1. V$_4$InGeC$_2$ (P$\bar{6}$m2): r2SCAN density of states at the Fermi level 0.52 per eV per atom
2. AcPd2Al3 (P6/mmm): r2SCAN density of states at the Fermi level 0.42 per eV per atom
3. Pd$_5$Ag$_2$Sb (I4/mmm): r2SCAN density of states at the Fermi level 0.42 per eV per atom
4. MnVS$_4$ (C2/m): r2SCAN+rVV10 density of states at the Fermi level 0.24 per eV per atom
5. CoIrZn (I4mm): r2SCAN density of states at the Fermi level 0.39 per eV per atom
6. Ag$_4$Au$_3$ (C2/m): r2SCAN density of states at the Fermi level 0.24 per eV per atom
7. ScMn$_5$Pt$_6$ (Cmmm): r2SCAN density of states at the Fermi level 0.25 per eV per atom
8. V$_{12}$NiSi$_3$ (Pmmm): r2SCAN density of states at the Fermi level 1.05 per eV per atom
9. Ba$_2$BiZnO$_5$ (Cmc2$_1$): r2SCAN density of states at the Fermi level 0.16 per eV per atom
10. V$_5$Ga$_2$C$_3$ (R$\bar{3}$m): r2SCAN density of states at the Fermi level 0.51 per eV per atom
11. Mg$_2$Zr$_2$Zn$_{15}$ (R$\bar{3}$m): r2SCAN density of states at the Fermi level 0.22 per eV per atom
12. CaRhAs (P-62m): r2SCAN density of states at the Fermi level 0.21 per eV per atom
13. BaZnIn$_2$Sn (I4mm): r2SCAN density of states at the Fermi level 0.21 per eV per atom
14. Sr$_3$IrSn$_3$ (C2/m): r2SCAN density of states at the Fermi level 0.53 per eV per atom
15. Sc4Ru3Pt (R-3m): r2SCAN density of states at the Fermi level 0.47 per eV per atom
16. Mg$_5$InSn$_4$ (P4/mmm): r2SCAN density of states at the Fermi level 0.42 per eV per atom